First-principles data

- PtCu₆Pb (P-6m2): TPSS (remark: doubtful: the k-mesh, or the interpolation on it, may be too coarse) electronic DOS in a window of about ±0.2 eV centered on the Fermi energy 0.251 states/eV per atom
- Mo2Ag2CuAl3 (P4mm): WC (remark: doubtful: it includes the strain energy of another functional's geometry) E_form 0.11 eV/atom
- Rh: TPSS electronic DOS in a window of about ±0.2 eV centered on the Fermi energy 1.314 states/eV per atom, Fermi-surface average of vF 6.078 10⁵ m/s
- Ag2TiS3 (Cc): r²SCAN (remark: doubtful) electron effective mass m* 1.64 m_e